First-principles data

Calculations on the gas-phase ligand exchange Ir(acac)(CO)2 + Al(CH3)3 → Ir(CH3)(CO)2 + Al(acac)(CH3)2 (acac: acetylacetonate) with transition-state theory with Eckart tunneling on PBE0-D3(BJ)//ωB97X-D3(BJ) (remark: not checked against measurements; overstated, as the saddle lies below the reactants) yield a log10 k at 100 °C (high-pressure limit, k in cm³ molecule⁻¹ s⁻¹) of -15.2, a log10 k at 200 °C (high-pressure limit, k in cm³ molecule⁻¹ s⁻¹) of -15.2, a log10 k at 300 °C (high-pressure limit, k in cm³ molecule⁻¹ s⁻¹) of -15.1 and a log10 k at 400 °C (high-pressure limit, k in cm³ molecule⁻¹ s⁻¹) of -15.1.
With transition-state theory with Eckart tunneling on r2SCAN-D4//ωB97X-D3(BJ), we obtain for the gas-phase abstraction Ir(EtCp)(chd) + CH3 → Ir(cyclo[C(CHCH3)CHCHCHCH])(chd) + CH4 (chd: 1,3-cyclohexadiene) (remark: not checked against measurements) a log10 k at 100 °C (high-pressure limit, k in cm³ molecule⁻¹ s⁻¹) of -15.8, a log10 k at 200 °C (high-pressure limit, k in cm³ molecule⁻¹ s⁻¹) of -15.4, a log10 k at 300 °C (high-pressure limit, k in cm³ molecule⁻¹ s⁻¹) of -15.0 and a log10 k at 400 °C (high-pressure limit, k in cm³ molecule⁻¹ s⁻¹) of -14.7.
Calculations on the gas-phase reaction Hf(CH3O)3Cp + B(OH)(OSiH3)2 → Hf(OB(OSiH3)2)(CH3O)2Cp + CH3OH (second reactant: a molecular model of boron's hydroxyl; surface modeled: silica) with transition-state theory with Eckart tunneling on r2SCAN-D4//ωB97X-D3(BJ) (remark: not checked against measurements; overstated, as the saddle lies below the reactants) yield a log10 k at 100 °C (high-pressure limit, k in cm³ molecule⁻¹ s⁻¹) of -14.8, a log10 k at 200 °C (high-pressure limit, k in cm³ molecule⁻¹ s⁻¹) of -15.4, a log10 k at 300 °C (high-pressure limit, k in cm³ molecule⁻¹ s⁻¹) of -15.7 and a log10 k at 400 °C (high-pressure limit, k in cm³ molecule⁻¹ s⁻¹) of -15.9.
Calculations on the reaction of BCl3 with Si2H6 to form BCl2SiH3 and SiH3Cl in the gas phase with transition-state theory with Eckart tunneling on PBE0-D3(BJ)//ωB97X-D3(BJ) (remark: not checked against measurements) yield a log10 k at 100 °C (high-pressure limit, k in cm³ molecule⁻¹ s⁻¹) of -34.7, a log10 k at 200 °C (high-pressure limit, k in cm³ molecule⁻¹ s⁻¹) of -30.4, a log10 k at 300 °C (high-pressure limit, k in cm³ molecule⁻¹ s⁻¹) of -27.6 and a log10 k at 400 °C (high-pressure limit, k in cm³ molecule⁻¹ s⁻¹) of -25.6.
Calculations on the metathesis reaction MoOCl4 + Si2H6 → MoH(O)Cl3 + SiH3SiH2Cl in the gas phase with transition-state theory with Eckart tunneling on PBE0-D3(BJ)//ωB97X-D3(BJ) (remark: not checked against measurements; part of the path wasn't followed, so the barrier may be higher) yield a log10 k at 100 °C (high-pressure limit, k in cm³ molecule⁻¹ s⁻¹) of -23.9, a log10 k at 200 °C (high-pressure limit, k in cm³ molecule⁻¹ s⁻¹) of -21.9, a log10 k at 300 °C (high-pressure limit, k in cm³ molecule⁻¹ s⁻¹) of -20.6 and a log10 k at 400 °C (high-pressure limit, k in cm³ molecule⁻¹ s⁻¹) of -19.6.
Calculations on the O-atom transfer Pt(CH3)2(g) + N2O(g) → PtO(CH3)2(g) + N2(g) with transition-state theory with Eckart tunneling on ωB97M-V//ωB97X-D3(BJ) (remark: this method missed its lab check on rates) yield a log10 k at 100 °C (high-pressure limit, k in cm³ molecule⁻¹ s⁻¹) of -27.7, a log10 k at 200 °C (high-pressure limit, k in cm³ molecule⁻¹ s⁻¹) of -24.5, a log10 k at 300 °C (high-pressure limit, k in cm³ molecule⁻¹ s⁻¹) of -22.4 and a log10 k at 400 °C (high-pressure limit, k in cm³ molecule⁻¹ s⁻¹) of -20.9.
With transition-state theory with Eckart tunneling on PW6B95-D3(BJ)//ωB97X-D3(BJ), we obtain for the bimolecular gas-phase abstraction step H + Si2H6 → SiH3SiH2 + H2 a log10 k at 100 °C (high-pressure limit, k in cm³ molecule⁻¹ s⁻¹) of -10.5, a log10 k at 200 °C (high-pressure limit, k in cm³ molecule⁻¹ s⁻¹) of -10.3, a log10 k at 300 °C (high-pressure limit, k in cm³ molecule⁻¹ s⁻¹) of -10.1 and a log10 k at 400 °C (high-pressure limit, k in cm³ molecule⁻¹ s⁻¹) of -10.0.
Calculations on the gas-phase conversion of NbF5 to Nb(OOH)F4 via protonolysis by H2O2 with release of HF with transition-state theory with Eckart tunneling on CCSD(T)//ωB97X-D3(BJ) (remark: the same calculation in ωB97M-V missed its lab check on rates; its basis overbinds saddles with such heavy atoms, so the barrier is probably too low) yield a log10 k at 100 °C (high-pressure limit, k in cm³ molecule⁻¹ s⁻¹) of -16.6, a log10 k at 200 °C (high-pressure limit, k in cm³ molecule⁻¹ s⁻¹) of -16.0, a log10 k at 300 °C (high-pressure limit, k in cm³ molecule⁻¹ s⁻¹) of -15.6 and a log10 k at 400 °C (high-pressure limit, k in cm³ molecule⁻¹ s⁻¹) of -15.2.
With transition-state theory with Eckart tunneling on PBE0-D3(BJ)//ωB97X-D3(BJ), we obtain for the reaction of CuCl with Si2Cl6 to form Cu(SiCl3) and SiCl4 in the gas phase (remark: not checked against measurements; overstated, as the saddle lies below the reactants) a log10 k at 100 °C (high-pressure limit, k in cm³ molecule⁻¹ s⁻¹) of -12.7, a log10 k at 200 °C (high-pressure limit, k in cm³ molecule⁻¹ s⁻¹) of -13.0, a log10 k at 300 °C (high-pressure limit, k in cm³ molecule⁻¹ s⁻¹) of -13.1 and a log10 k at 400 °C (high-pressure limit, k in cm³ molecule⁻¹ s⁻¹) of -13.2.
Calculations on the addition channel of the gas-phase WO2Cl2 + SiH4 reaction leading to W(SiH3O)(OH)Cl2 with transition-state theory with Eckart tunneling on CCSD(T)//ωB97X-D3(BJ) (remark: not checked against measurements; needs a change of spin, so may be far slower; may be far slower at low pressure; a path in another spin may be far faster; strong spin-orbit coupling is left out; its basis overbinds saddles with such heavy atoms, so the barrier is probably too low) yield a log10 of the high-pressure-limit rate constant (cm³ molecule⁻¹ s⁻¹) for the singlet pathway at 100 °C of -42.6, a log10 of the high-pressure-limit rate constant (cm³ molecule⁻¹ s⁻¹) for the singlet pathway at 200 °C of -36.6, a log10 of the high-pressure-limit rate constant (cm³ molecule⁻¹ s⁻¹) for the singlet pathway at 300 °C of -32.6 and a log10 of the high-pressure-limit rate constant (cm³ molecule⁻¹ s⁻¹) for the singlet pathway at 400 °C of -29.7.
Calculations on the metathesis reaction WOF4 + SiH2Cl2 → WOClF3 + SiH2ClF in the gas phase with transition-state theory with Eckart tunneling on r2SCAN-D4//ωB97X-D3(BJ) (remark: not checked against measurements; part of the path wasn't followed, so the barrier may be higher) yield a log10 k at 100 °C (high-pressure limit, k in cm³ molecule⁻¹ s⁻¹) of -22.1, a log10 k at 200 °C (high-pressure limit, k in cm³ molecule⁻¹ s⁻¹) of -20.5, a log10 k at 300 °C (high-pressure limit, k in cm³ molecule⁻¹ s⁻¹) of -19.4 and a log10 k at 400 °C (high-pressure limit, k in cm³ molecule⁻¹ s⁻¹) of -18.6.
With transition-state theory with Eckart tunneling on CCSD(T)//ωB97X-D3(BJ), we obtain for the gas-phase addition RuO4 + H2 → RuO2(OH)2 (remark: not checked against measurements; may be far slower at low pressure; its basis overbinds saddles with such heavy atoms, so the barrier is probably too low) a log10 k at 100 °C (high-pressure limit, k in cm³ molecule⁻¹ s⁻¹) of -20.3, a log10 k at 200 °C (high-pressure limit, k in cm³ molecule⁻¹ s⁻¹) of -18.5, a log10 k at 300 °C (high-pressure limit, k in cm³ molecule⁻¹ s⁻¹) of -17.3 and a log10 k at 400 °C (high-pressure limit, k in cm³ molecule⁻¹ s⁻¹) of -16.4.